- ordered Bi$_{2}$Mo$_{0.5}$W$_{0.5}$O$_{6}$ (Cm): r2SCAN E$_{f}$ -1.80 eV/atom
- AgAuHgO$_{4}$ (P-1): LDA (remark: doubtful: it includes the strain energy of another functional's geometry) E$_{f}$ -0.40 eV/atom
- Ca$_{2}$IrLa (Pnma): r²SCAN-L (remark: doubtful: it includes the strain energy of another functional's geometry) E$_{f}$ -0.44 eV/atom
- BaGeIn (P3m1): mBEEF (remark: doubtful: it includes the strain energy of another functional's geometry) E$_{f}$ -0.54 eV/atom
- ordered Ga$_{0.2}$Al$_{0.8}$As$_{0.4}$Sb$_{0.6}$ (Cm): OFR2 (remark: doubtful: it includes the strain energy of another functional's geometry) E$_{f}$ -0.31 eV/atom
- PPtRu (F-43m): r2SCAN E$_{f}$ -0.54 eV/atom
- STeTi (P2/m), ultrathin sheet, 1-layer: r²SCAN+D3(BJ) E$_{f}$ -1.11 eV/atom
- O$_{2}$Ta (P2$_{1}$/c): HSE06 (remark: doubtful: it includes the strain energy of another functional's geometry) E$_{f}$ -2.70 eV/atom
- ordered Ba$_{1.5}$Sr$_{0.5}$ZrS$_{2}$Te$_{2}$ (Amm2): HSE06 E$_{f}$ -1.91 eV/atom
- AuCuSi$_{2}$Sr (I-4m2): LDA (remark: doubtful: it includes the strain energy of another functional's geometry) E$_{f}$ -0.49 eV/atom
- Co$_{2}$RuSi$_{3}$Ti$_{3}$ (Amm2): LDA (remark: doubtful: it includes the strain energy of another functional's geometry) E$_{f}$ -0.86 eV/atom
- Pt$_{3}$Se$_{5}$Te$_{5}$V$_{2}$ (Cm): r²SCAN+D3(BJ) E$_{f}$ -0.50 eV/atom
- Sr6SiSn2 (P-62m): SCAN+rVV10 (remark: doubtful: it includes the strain energy of another functional's geometry) E$_{f}$ -0.60 eV/atom
- AgCu$_{3}$Hf$_{3}$In$_{4}$Mg$_{4}$Zr (R3m): PET-OMAD-S (machine-learned potential) E$_{f}$ -0.08 eV/atom
- FeRh$_{2}$Sn (I4/mmm): LDA (remark: doubtful: it includes the strain energy of another functional's geometry) E$_{f}$ -0.22 eV/atom
- CrMo$_{2}$N$_{4}$Ru (P-3m1): r2SCAN E$_{f}$ -0.24 eV/atom